Simulation summary

In2O3 in the amorphous phase, O atom (bonded to 3 In; 3.72 Å from the defect) at an O vacancy (charge +2; the missing O was bonded to 3 In; nearest metals In at 2.5 Å, In at 2.9 Å, In at 3.2 Å, In at 3.6 Å and In at 3.8 Å)
functional: HSE06 on r²SCAN geometries
remark: such values missed their lab check; a learned potential made the glass; includes a lasting rearrangement of the glass
nuclear quadrupole coupling constant C_Q of ¹⁷O: -4.90 MHz

polar orthorhombic (Pca21) HfO2 with N on 3.12% of the anion sites and F on 3.12% of the anion sites, 0 GPa, relaxed Hf32O60N2F2 supercell, single domain, 1-axis on the long axis, 3-axis on the polarization vector as defined from cubic fluorite
functional: r²SCAN+rVV10
remark: not checked against measurements
elastic constant C44: 95 GPa
elastic constant C55: 97 GPa
elastic constant C66: 136 GPa

bond scission in adsorbed SiHF2 yielding SiHF* + F* on the Ni/Si termination of NiSi(010) (Miller indices for b < a < c)
functional: optB88-vdW//rev-vdW-DF2
remark: the same calculation in rev-vdW-DF2 missed its lab check
intrinsic activation energy of the surface step, from the adsorbed reactant: 0.24 eV

Si(111), with one Cl on each top Si atom, etch step (*Si)SiCl3 → *SiCl + SiCl2(g) (SiCl2 leaving; once the site has reacted with 2 HCl), 1.15 nm² cell
functional: RPBE//r²SCAN+rVV10
remark: not checked against measurements; includes the strain of a crowded layer
energy of reaction to the adsorbed products, desorption energy not included: -1.10 eV

amorphous indium gallium zinc oxide with an atomic ratio of In:Ga:Zn = 1:1:2, In atom (bonded to 6 O; 3.88 Å from the defect) at interstitial H (charge -1; as a hydroxyl; nearest metals Zn at 2.3 Å, Zn at 2.5 Å, Zn at 2.6 Å, In at 2.9 Å and Zn at 2.9 Å)
functional: r²SCAN
remark: not checked against measurements; a learned potential made the glass; it may ionize in a larger cell; metals trap two of the electrons, and in HSE06 such forms are almost never as stable as charge +1; includes a lasting rearrangement of the glass; without the cell's charged background, about 0.2 eV higher per unit of positive charge; with the core hole its sign may differ
initial-state In 1s binding energy relative to the average for indium in the defect-free film: 0.03 eV
initial-state In 1s core-level binding energy shift relative to the same atom in the defect-free structure: 0.21 eV

SiOCH model surface of methylated a-SiO2 (2.8 Si-CH3/nm², 1.4 OH/nm²), H2 adsorbed on a full inhibitor layer of acetic acid (bound by AcOH + OH* → C2H3O2* + H2O; 0.7 per nm²), 1.45 nm² supercell
functional: HSE06-D3(BJ)//r²SCAN+rVV10
remark: r2SCAN+rVV10 missed its lab check on layers' densities and losses; one patch of a glass that a learned potential made; the slab may have a lower form
ΔE_ads for the molecularly adsorbed state (negative = stable): -0.09 eV

gas-phase reaction Pt(acac)2 → Pt(CH3C(O)CHCO)(acac) + CH3, acac: acetylacetonate
functional: rev-vdW-DF2//PBE0-D3(BJ)
remark: not checked against measurements
ΔHr(T = 298 K): 300.2 kJ mol⁻¹

an isolated pair of neutral S and Te atoms, lowest electronic state found, head-on collision, by centre-of-mass energy
functional: scalar-relativistic MP2
remark: not checked against measurements
distance of closest approach r0 at E = 1000 eV: 0.581 Å

OH-terminated amorphous HfO2 (6.7 OH nm⁻²), trichloro(cyclopentadienyl)hafnium adsorbed, lateral cell area 1.19 nm², under 10 Pa of gas
functional: transition-state theory on rev-vdW-DF2//r²SCAN+rVV10
remark: not checked against measurements; one patch of a glass that a learned potential made
log10 of the fractional coverage of physisorbed or chemisorbed intact molecules in equilibrium with the gas at 250 °C, not counting reactions: 0.0

reaction Ni(acac)* → Ni* + acac* on Al/Ni-terminated NiAl(110) precovered with 12.8 Al per nm², 0.94 nm² cell, acac: acetylacetonate
functional: harmonic transition-state theory on optB88-vdW//rev-vdW-DF2
remark: the same calculation in rev-vdW-DF2 missed its lab check on clean surfaces' barriers; the surface itself rearranges
log₁₀(k_−1/s⁻¹), reverse step, per site with θ = 1 for each reacting adsorbate, T = 300 °C: 3.1

gaseous MoI3⁻, anion of: molybdenum triiodide
functional: ωB97M-V//ωB97X-D3(BJ)
spin multiplicity of the ground state: 5

Si dangling bond back-bonded to three Si atoms near the HfSiO4/Si(001) interface, 0.6 Å into the Si from interface 1, the upper (001) face of Si against HfSiO4, total charge 0, reaction: Si• + H2O → Si-OH + H
functional: HISS
remark: one path at one site in one model; the released atom ends up bonded, not free; an end point may not be fully relaxed; more than one step, with one saddle converged; not checked against measurements
apparent reaction barrier measured from the isolated neutral dangling bond and gaseous H2O: 0.91 eV

monoclinic HfO2, space group P21/c, with La on 6.25% and Nb on 6.25% of cation sites, -2% biaxial strain relative to the polar phase's (001) plane, lowest-energy orientation for this phase, one Hf28La2Nb2O64 SQS cell
functional: r²SCAN
remark: not checked against measurements
average clamped static dielectric constant: 19.3
strain-clamped static relative permittivity normal to the film, longest cell axis out of plane and unique twofold axis in plane: 16.0
average high-frequency dielectric constant ε∞: 4.68
lowest principal static dielectric constant at constant strain: 15.6
intermediate principal clamped static permittivity ε^S: 20.1
highest principal static relative permittivity at constant strain: 22.1

Al(CH3)2Cl2 adsorbed on the (100) facet of RuAl with Al as the terminating layer
functional: optB88-vdW//rev-vdW-DF2
remark: the same calculation in rev-vdW-DF2 missed its lab check
formation energy relative to Al(s), CH4(g), HCl(g) and H2(g): -3.71 eV

amorphous indium gallium zinc oxide with an atomic ratio of In:Ga:Zn = 2:1:1, H atom (neighbours In at 1.79 Å (which has 5 O), Zn at 1.95 Å (4 O); nearest O at 2.47 and 2.50 Å) at interstitial H (charge -1; as H on metal; nearest metals In at 1.8 Å, Zn at 2.0 Å, In at 2.8 Å, In at 2.9 Å and Ga at 2.9 Å)
functional: r²SCAN
remark: such values missed their lab check, which had only other elements; a learned potential made the glass; usually not the lowest form at this charge
²H quadrupole coupling constant C_Q: 0.064 MHz
asymmetry ηQ of the quadrupole coupling tensor: 0.12

dissociative (e,2e) ionization of gas-phase SiF3(OH) to OH⁺ and neutral SiF3
functional: B2GP-PLYP-D3(BJ)//ωB97X-D3(BJ)
remark: not checked against measurements
thermochemical threshold at 0 K: 18.81 eV

wurtzite AlN with Mg on 8.33% of the cation sites and Si on 8.33% of the cation sites, (0001) film at +1% biaxial strain, one quasi-random Al40Mg4Si4N48 cell, single domain
functional: LDA
remark: the same calculation in r2SCAN+rVV10 missed its lab check
clamped-film piezoelectric coefficient d33,f along the film normal: 5.78 pm/V

wurtzite AlN, Al vacancy defect adjacent to a B atom occupying an Al lattice site (Vac(Al)–B(Al)), charge 0, spin 3/2, about C1 symmetry, nucleus: Al with 4 N at 1.86 to 1.91 Å, 5.28 Å from the atom with the most spin
functional: HSE06
remark: the sign means little, as η is near 1
e²qQ/h of ²⁷Al: -2.73 MHz
asymmetry of the EFG tensor: 0.91

InGaZnO4 in the amorphous phase, pristine structure from quench run 2
functional: LAK ΔSCF on r²SCAN geometries
remark: such values missed their lab check; a learned potential made the glass
change in the site-averaged binding-energy spacing ΔEB(O 1s − In 3d) on going from crystalline In2O3 to the sample: -0.01 eV
change in the site-averaged binding-energy spacing ΔEB(O 1s − Ga 2p) on going from crystalline β-Ga2O3 to the sample: -0.43 eV
change in the site-averaged binding-energy spacing ΔEB(O 1s − Zn 2p) on going from crystalline ZnO to the sample: -0.51 eV

polar orthorhombic (Pca21) ZrO2 with Ga on 6.25% of the cation sites and compensating vacancies on 1.56% of the O sites, stress-free, one quasi-random Zr30Ga2O63 cell
functional: r²SCAN+rVV10
Ga effective coordination number: 4.9
mean interatomic distance from Ga to its bonded neighbors: 1.957 Å
Zr effective coordination number: 6.6
mean interatomic distance from Zr to its bonded neighbors: 2.139 Å
O effective coordination number: 3.3
mean interatomic distance from O to its bonded neighbors: 2.127 Å

amorphous InZnO_x (In/Zn = 1/3), O atom (bonded to 3 In and 1 Zn at 2.04 to 2.14 Å), pristine structure from quench run 1
functional: r²SCAN
remark: such values missed their lab check; a learned potential made the glass
nuclear quadrupole coupling constant C_Q of ¹⁷O: -1.78 MHz
asymmetry ηQ of the quadrupole coupling tensor: 0.25

a parallel bilayer of InSe sliding from AbbA BccB to AbbA CaaC stacking, at -4% biaxial strain, sites lettered from the bottom, anions in capitals
functional: LDA
remark: not checked against measurements
monolayer C11^2D: 73.2 N/m
monolayer C12^2D: 26.1 N/m

an adlayer of SiH on Si-terminated IrSi(011) (axes b < a < c), 1.57 nm² cell
functional: RPBE//rev-vdW-DF2
remark: not checked against measurements
mean energy of formation per adsorbate from SiH4(g) and H2(g) at 0.6 per nm²: -0.72 eV
mean energy of formation per adsorbate from SiH4(g) and H2(g) at 2.5 per nm²: -0.92 eV
mean energy of formation per adsorbate from SiH4(g) and H2(g) at 5.7 per nm²: -0.75 eV
mean energy of formation per adsorbate from SiH4(g) and H2(g) at 6.4 per nm²: -0.66 eV
mean energy of formation per adsorbate from SiH4(g) and H2(g) at 7.6 per nm²: -0.51 eV
mean energy of formation per adsorbate from SiH4(g) and H2(g) at 12.7 per nm²: -0.10 eV

the gas-phase reaction Al(iPr-amd)3 → Al(iPr-amd)2 + iPr-amd, iPr-amd: N,N'-diisopropylacetamidinato
functional: PBE0-D3(BJ)
shortest Al-N distance to the leaving group in the reactant geometry: 2.018 Å
max. Al-N bond length, leaving ligand in reactant: 2.028 Å
Σ(Wiberg-Mayer bond orders) to the leaving ligand: 0.88
Bader charge of the leaving ligand in the reactant: -0.84 e
electronic bond dissociation energy without fragment relaxation: 507 kJ mol⁻¹

amorphous indium gallium zinc oxide with an atomic ratio of In:Ga:Zn = 1:2:1, O atom (of a hydroxyl; neighbours Zn at 2.03 Å (which has 4 O), In at 2.14 Å (6 O), In at 2.44 Å (6 O); H at 0.973 Å; 0.97 Å from the defect) at interstitial H (charge +1; as a hydroxyl; nearest metals Zn at 2.4 Å, In at 2.6 Å, In at 2.6 Å, Ga at 2.9 Å and Ga at 3.0 Å)
functional: r²SCAN
remark: not checked against measurements; a learned potential made the glass; without the cell's charged background, about 0.2 eV higher per unit of positive charge; with the core hole its sign may differ
initial-state O 1s binding energy relative to the average for oxygen in the defect-free film: 0.34 eV
initial-state O 1s core-level binding energy shift relative to the same atom in the defect-free structure: 0.90 eV

rutile SnO2, Rh atom occupying a Sn lattice site (Rh(Sn)), charge -1, atom: Sn with 6 O at 2.04 to 2.09 Å, 3.2 Å from the defect
functional: r²SCAN
ground-state partial charge on tin from Bader analysis: 2.56 e
shift in the QTAIM atomic charge of Sn from its value in the defect-free crystal: -0.02 e

rutile GeO2, interstitial W atom (W(i)), dopant-favourable growth limit, μ_W − μ_W(elemental) = -1.15 eV
functional: r²SCAN with HSE06 band edges
remark: a lower state may be missing; not checked against measurements
E_f(q = +2, EF = E_VBM): 1.99 eV

Si dangling bond back-bonded to three Si atoms near the Si2N2O/Si(001) interface, 1.0 Å into the Si from interface 2, total charge 0, reaction: Si-H + H2O → Si-OH + H2
functional: r²SCAN+rVV10
remark: one path at one site in one model; the bonds that change differ from those named; not checked against measurements
forward barrier height: 1.27 eV
barrier height for the reverse reaction: 1.21 eV
energy of the final state relative to the initial state: 0.06 eV

Ru in place of one Si atom 4.4 Å below the Si-terminated tetragonal MoSi2(112) surface, Ru relaxes off the site
functional: rev-vdW-DF2
height of the ruthenium atom over the uppermost atoms of the pristine surface: -3.25 Å
distance of Ru from the ideal lattice position: 1.10 Å
closest ruthenium–silicon contact distance: 2.39 Å
closest ruthenium–molybdenum contact distance: 2.49 Å
QTAIM charge of Ru: -0.63 e
maximum host-atom displacement Δr_max: 0.71 Å

decomposition of adsorbed MoO(NH3)Cl3 to adsorbed MoOCl3 and NH3 over the Mo/N-terminated (001) surface of β-Mo2N
functional: harmonic transition-state theory on rev-vdW-DF2
remark: this method missed its lab check on barriers; only an estimate, as no saddle converged
log10 kf(200 °C) in s⁻¹: 3.9
log10 kf(300 °C) in s⁻¹: 5.7
log10 kf(400 °C) in s⁻¹: 7.0

tantalum-doped 2H-MoS2 (P63/mmc) at a doping concentration of 2.3×10²¹ cm⁻³ (12.5% of Mo sites), layered bulk, periodic dopants (q = 0), undoped r2SCAN+rVV10 cell, w/o SOC
functional: TASK on r²SCAN+rVV10 geometries
remark: the same calculation in HSE06 missed its lab check; the band edge that is followed isn't the host's outermost in this method
calculated energy gap change of the dopant-free host with an equal number of holes in a homogeneous neutralizing background: 0.017 eV

amorphous indium gallium zinc oxide with an atomic ratio of In:Ga:Zn = 1:1:4, Zn atom (bonded to 5 O; 3.63 Å from the defect) at an O vacancy (charge +2; the missing O was bonded to 2 In, 1 Ga and 1 Zn; nearest metals In at 1.9 Å, Zn at 2.0 Å, Ga at 2.4 Å, In at 2.6 Å and Zn at 3.2 Å)
functional: r²SCAN
remark: not checked against measurements; a learned potential made the glass; without the cell's charged background, about 0.2 eV higher per unit of positive charge; with the core hole its sign may differ
initial-state Zn 1s binding energy relative to the average for zinc in the defect-free film: -0.35 eV
initial-state Zn 1s core-level binding energy shift relative to the same atom in the defect-free structure: -0.34 eV